Simulation summary

r2SCAN + SOC run on C16H24Cl2N2O4 (space group P-1) finished: magnitude of the valence-band spin splitting = 0.00 meV, valence-band spin-splitting strength αv = 0.00 eV Å, CB spin splitting = 0.00 meV, conduction-band spin-splitting coefficient α = 0.00 eV Å